| Crystal | Space group | Functional | Remark | Formation energy [eV/atom] |
|---|---|---|---|---|
| Hf3SnO8 | #115 | PBE | doubtful: it includes the strain energy of another functional's geometry | -2.91 |
| InCuO | #12 | PBE | - | -0.43 |
| cadmium metastannate | #160 | MACE-MPA-0 (machine-learned potential) | - | -1.36 |
| NbTaSi | Ima2 | optB88-vdW | doubtful: it includes the strain energy of another functional's geometry | -0.47 |